DFT results

At the HSE06 level, ordered Cd₀.₂₅Hg₀.₂₅Zn₀.₅S (Ama2) shows a computed band gap of 1.93 eV.
According to AK13, ordered Hf₀.₅Zr₀.₅O₃ (Pm) has an electron band mass of 1.92 m0.